Formula, Space group, System, Functional, Remark, Result
CH3CH2OH(ads) → CH2CH2OH(ads) + H(ads) on Me-amd-precovered (2.5 nm⁻²) Rh(111), -, "1.57 nm² cell, Me-amd: N,N'-dimethylacetamidinate", RPBE//rev-vdW-DF2, -, reverse activation energy relative to the separately adsorbed products 0.34 eV
baddeleyite (ZrO2), -, "Sr_Zr-Cl_O associate, charge -2, spin 1/2, on the O site with 3 Zr at a mean 2.09 Å, about C1 symmetry, nucleus: Zr with 6 O at 2.03 to 2.30 Å and 1 Cl at 2.49 Å, with the most spin", HSE06, not checked against measurements, ⁹¹Zr quadrupole coupling constant C_Q 37.8 MHz; asymmetry parameter of the electric-field-gradient (EFG) tensor 0.81
missing oxygen atom with 2 added hydrogen atoms near the GaN(0001)/Al2O3 interface, -, "a-Al2O3/GaN(0001) Ga-face, interface 1, 2.7 Å into the a-Al2O3", HISS, one site in one model; includes a wider rearrangement of the stack; a lower structure may be missing; the passivant doesn't stay bonded at the defect; not checked against measurements, "energy gained on binding 2 isolated hydrogen atoms, Fermi level at the VBM of GaN 6.66 eV"
transition state for S diffusion into Al/Co-terminated CoAl(110), -, "1.5 S nm⁻², linking the most stable surface site with the most stable site at a depth of 2.15–4.3 Å", rev-vdW-DF2, the saddle leads to a state with a displaced host atom, "S vibrational frequency (lower of two transverse modes, frozen lattice) 465 1/cm; S vibrational frequency (higher of two transverse modes, frozen lattice) 552 1/cm"
intermediate of the gas-phase ligand exchange AlH(CH3)2 + Al(N(CH3)2)3 → Al(N(CH3)2)(CH3)2 + AlH(N(CH3)2)2, -, "spin multiplicity 1, containing both the breaking and the forming bonds", PBE0-D3(BJ)//ωB97X-D3(BJ), not checked against measurements, relative enthalpy at 298 K (vs. separated reactants) -177.9 kJ/mol
amorphous In-Ga-O with In:Ga = 1:2, -, "Ga atom (bonded to 4 O; 2.77 Å from the defect) at an O vacancy with one H 2.3 Å away (charge -1; as H on metal; the missing O was bonded to 1 In and 3 Ga; the metals nearest to the vacant site are Ga at 1.6 Å, Ga at 1.7 Å, Ga at 2.3 Å, In at 2.7 Å and Ga at 3.3 Å)", HSE06 on r²SCAN geometries, "such values missed their lab check; a learned potential made the glass; metals trap two of the electrons, and in HSE06 such forms are almost never as stable as charge +1", ⁷¹Ga NMR quadrupolar coupling parameter C_Q -17.2 MHz
zinc-blende InP, F-43m, "O on P's site next to P on In's site, charge +3, C3v symmetry, further mode above the host's phonon bands: the highest of 3, largest on a P with 4 In as neighbours", r2SCAN, -, ν_harm 357 1/cm
"Sr,Ta co-doped antipolar orthorhombic Pbca HfO2 with 6.25% Sr and 12.5% Ta on the cation sites", -, "0 GPa, Hf26Ta4Sr2O64 quasirandom supercell, single configuration", HSE06 on r²SCAN+rVV10 geometries, not checked against measurements, "energy difference from the polar Pca2_1 phase, E − E(Pca2_1) -7.3 meV per formula unit"
Cu diffusion along the coincidence-site-lattice interface between Rh(111) and O-terminated α-quartz SiO2(0001), -, "13:4 heterointerface supercell, azimuthal angle 13.9°, misfit strain of -1.5% and -1.5% accommodated in SiO2", r2SCAN, this method missed its lab check; an idealized interface, Cu–V pair migration energy along [-101] (Rh sites) 1.95 eV; Cu–V pair migration energy along [1-21] (Rh sites) 1.95 eV; E_m of the Cu interstitial/interstitialcy along [-101] 1.24 eV; E_m of the Cu interstitial/interstitialcy along [1-21] 1.24 eV
zinc-blende ZnS, F-43m, Sn on S's site, DD-RSH-CAM, -, charge-state transition level (+3/+4) referenced to the VBM 1.02 eV; charge-state transition level (+3/+4) under the CBM 3.08 eV; charge-state transition level (+1/+3) referenced to the VBM 1.12 eV; charge-state transition level (+1/+3) under the CBM 2.98 eV; charge-state transition level (0/+1) referenced to the VBM 2.15 eV; charge-state transition level (0/+1) under the CBM 1.94 eV
exchange reaction RuH(O)F3(g) + AlH3(g) → RuH2(O)F2(g) + AlH2F(g), -, -, ωB97X-D3(BJ), -, reacting Al-H bond distance in reactant 2 1.59 Å; Mayer bond index for the Al-H bond that reacts in the second reactant 0.95; Hirshfeld charge of the aluminum atom in the second reactant 0.49 e
"(Be, Ti) co-doped layered hexagonal GaN with 16.7% Be and 16.7% Ti on the cation sites, layers held flat", -, "0 GPa, Ga32Be8Ti8N48 quasirandom supercell, single configuration", HSE06 on r²SCAN+rVV10 geometries, not checked against measurements, E − E_wz 312.7 meV per formula unit
a-In–Ga–Zn–O with cation ratio In:Ga:Zn = 2:1:2, -, "O atom (bonded to 2 In, 1 Ga and 1 Zn; to 2 In and 1 Ga without the defect; 2.00 Å from the defect) at an O vacancy (charge +2; the missing O was bonded to 2 In, 1 Ga and 1 Zn; nearest metals Ga at 1.6 Å, Zn at 2.1 Å, In at 2.6 Å, In at 2.8 Å and Zn at 3.4 Å)", LAK on r²SCAN geometries, such values missed their lab check; a learned potential made the glass, ¹⁷O quadrupole coupling constant (C_Q) 4.01 MHz
exchange reaction MoCl5(g) + Al(C2H5)3(g) → Mo(C2H5)Cl4(g) + Al(C2H5)2Cl(g), -, -, ωB97X-D3(BJ), -, entropy of reaction at 298 K and 1 bar -5.1 J/(mol K); ZPE contribution to the enthalpy of reaction 4.7 kJ/mol
interfacial Si dangling bond (C₃ back-bonds) at nitrided SiO2 on polar 4H-SiC, -, "0.7 Å into the 4H-SiC from interface 1, the Si face, (0001), of 4H-SiC against nitrided SiO2, total charge +1, reaction: Si-H → bare Si + H on a nearby anion", HISS, one path at one site in one model; the same calculation in HSE06 missed its lab check, "E_a,rev 1.17 eV"
a-SiO2 with 4.1 surface OH sites per nm², -, "band of the torsion of OH bonded to Si (one mode per cell) at the reacting site before the step O-H* + O-SiMe2(NMe2)* → (O)2SiMe2* + HNMe2 (earlier: SiMe2(NMe2)2 binds at O-H and loses NMe2 as HNMe2), 1.5 nm² surface cell", r²SCAN+rVV10, "one small patch, and a learned potential made the glass", share of the assigned vibration in the band 79 %
hydroxylated m-HfO2(001) slab carrying 7.6 bridging OH groups per square nanometre, -, "reaction O-AlEt2* + H2O → O-AlEt(OH)* + C2H6 (co-reactant's ligand exchange; following O-H* + AlEt3 → O-AlEt2* + C2H6; the grafted Al is bonded to two O of the surface), cell area 1.06 nm²", transition-state theory on RPBE//r²SCAN+rVV10, r2SCAN+rVV10 missed its lab check on barriers; the barrier may be largely the molecule's release from another site, log10 of the first-order rate constant in s⁻¹ for barrier crossing from the adsorbed state at 400 °C 7.0
Cu(cyclo[CH2CH2CHCHCH2CHCHCH])(hfac) adsorbed on Al/Cu-terminated θ-CuAl2(101), -, hfac: hexafluoroacetylacetonate, optB88-vdW//rev-vdW-DF2, the same calculation in rev-vdW-DF2 missed its lab check; a bond is so stretched that an adsorbate may be little more than its pieces, "formation energy (reference states: Cu(s), CH4(g), H2O(g), HF(g), H2(g)) 15.23 eV"
hydrogen interstitial (H_i) in a-In-Ga-Zn-O with In:Ga:Zn = 1:1:2, -, "q = -1, d(H–Zn) = 1.61 Å, d(H–Ga) = 1.76 Å, d_min(H···O) = 2.36 Å", r2SCAN, a learned potential made the glass; this method's wavenumbers just missed their lab check, highest harmonic wavenumber of H 1801 1/cm; net charge on H by Bader partitioning -0.46 e
amorphous In-Zn-O with In:Zn = 5:1, -, "In atom (bonded to 5 O at 2.07 to 2.23 Å), no defects, quench #4", r²SCAN with semicore states, "such values missed their lab check, which had only other elements; a learned potential made the glass", ¹¹⁵In nuclear quadrupole coupling constant (C_Q) -164 MHz
"slab model of the tetragonal Hf0.5Zr0.5O2 (100) surface (P42/nmc, free-standing, 8 cation layers)", -, "indices based on a 3.6 × 3.6 × 5.2 Å unit cell, layered Hf/Zr ordering, 3 adsorbed H2O per face, 37 Å² surface cell", one-shot HSE06 on r²SCAN+rVV10 orbitals and geometries, not checked against measurements; the bare film is only metastable; it may have no barrier to the lower form; some molecules are loosely bound and turn easily; sensitive to the arrangement of H; only metastable, shift in bulk-based ionization potential from the bare-slab value (averaged over both surfaces) -0.59 eV
β-ZrF4(100) plus one ZrF4 formula unit, -, "reaction Zr(N2H4)* + N2H4(g) → Zr(N2H4)2* at the added Zr atom (originally bonded to 6 F), 1.54 nm² supercell", r²SCAN+rVV10, not checked against measurements; a state may be metastable, reaction energy of the ligand's uptake -1.44 eV
otherwise hydrogen-covered InN(0001) surface, -, "reaction H2(g) + Cl* → H* + HCl(g) (exchange with a surface group; the molecule's H atom bonds to the surface group's Cl atom, and the rest of the molecule stays on the surface) at a surface In atom, H coverage of 3/4 monolayer, adjacent In-H group, surface supercell of 1.30 nm²", ωB97M-V//r²SCAN+rVV10, not checked against measurements; no saddle was found, activation barrier relative to the adsorbed state 1.56 eV
bare (10-10) surface of AlN, -, "ordered monolayer of the amine C18H39N (R-NH2 → RNH2*, R = octadecyl), 2.59 molecules/nm², 2 per cell", r²SCAN+rVV10 on rev-vdW-DF2 geometries, "not checked against measurements; protons moved, so the layer isn't quite the equation's product", reaction energy per molecule relative to the uncoated surface and gas-phase molecules (negative = favorable) -4.05 eV
monoclinic ordered Ga0.125Al0.875N, "Cm, #8", "Sr_Al center, atomically ordered alloy, substitution at the 2a Wyckoff site, 4 neighbouring N atoms, average site–N distance 1.90 Å", r²SCAN with HSE06 band edges, a further charge may be stable; this method missed its lab check, most positive stable charge state 0.00 e; q_min (lowest stable charge state) -1 e
thermal MoSi2 ALD on Si-terminated hexagonal MoSi2(10-11) using a MoBr4/SiH2I2 pulse sequence, -, "doses: 10 Pa for 2 s then 100 Pa for 10 s, with 5 s purges", a mean-field microkinetic model on r²SCAN+rVV10//rev-vdW-DF2 (worse than guessing on published processes), "this model missed its lab check; growth from the precursor alone may be false; some by-products' volatility is assumed; saturation is unsure, as dense layers rebuild the surface; a dose's limit may be the assumed depth at some temperatures; near this end, the outcome rests on a by-product's vapour pressure, which is very unsure", "maximum deposition temperature within the ALD window, scanned from 50 to 400 °C 400 °C"
hydroxylated anatase TiO2(001) (4.7 terminal OH nm⁻²), -, "reaction OH* + phenol → OPh* + H2O (surface group's replacement), 1.28 nm² supercell", transition-state theory on r²SCAN+rVV10, not checked against measurements; the products lie above the transition state, "log10 of the rate in s⁻¹ per unoccupied site for gas-phase reactant at 1 Torr crossing the barrier at 200 °C 4.4; log10 of the rate in s⁻¹ per unoccupied site for gas-phase reactant at 1 Torr crossing the barrier at 300 °C 3.6; log10 of the rate in s⁻¹ per unoccupied site for gas-phase reactant at 1 Torr crossing the barrier at 400 °C 3.1; log₁₀ of the first-order rate constant for reaction from the adsorbed state, in s⁻¹, at 100 °C 6.9; log₁₀ of the first-order rate constant for reaction from the adsorbed state, in s⁻¹, at 200 °C 8.1; log₁₀ of the first-order rate constant for reaction from the adsorbed state, in s⁻¹, at 300 °C 8.9"
"aqueous scission of the Si-Si bond in Si(OH)2-Si by F⁻ together with NH4⁺ on the edge of a 10-atom silicon cage terminated with H, a cluster model of Si (100)", -, "associative reaction path, 1 M etchant as a preformed complex, 3 added explicit waters", ωB97M-V/SMD//B3LYP-D4, this method missed its lab check, free energy of the product complex with respect to the isolated reactants at 25 °C -65.9 kJ/mol
Ga vacancy near the Al2SiO5/GaN(0001) interface, -, "6.1 Å deep in GaN from interface 1, the Ga-polar (0001) face of GaN in contact with Al2SiO5, 4-fold N coordinated", HSE06, one site in one model; this method missed its lab check, isotropic 14N hyperfine parameter at the most spin-polarized atom in charge state 0 12.8 MHz
fluorine migration along a Σ5 [001](210) symmetric tilt grain boundary of bcc-Mo, -, -, r2SCAN, this method missed its lab check, substitutional F energy relative to the most stable F site there 0.00 eV; ΔE(F_i) relative to the most stable F state there 0.01 eV
bilayer of BiTeBr (Br-Bi-Te from the bottom) on BiTeBr (Te-Bi-Br from the bottom) sliding from AbC AcB to AbC BaC stacking, -, "atomic planes listed from the bottom, A/B/C for anions and a/b/c for cations", rev-vdW-DF2, not checked against measurements; sensitive to the choice of valence shells, shear domain wall energy γ_DW from the Frenkel-Kontorova model 0.474 eV/nm; tensile domain wall energy γ_DW from the Frenkel-Kontorova model 0.781 eV/nm; width of a tensile stacking boundary according to the Frenkel-Kontorova model 4.84 nm
alpha-GaN, -, "La_Ga center, charge state q = 0", PBEsol (partly with r²SCAN force constants) + T-matrix, "not checked against measurements; from a small supercell, whose images affect the defect strongly", "lowest resonance frequency of phonon scattering from scattering phase shifts, sharp and broad resonances alike 2.5 THz"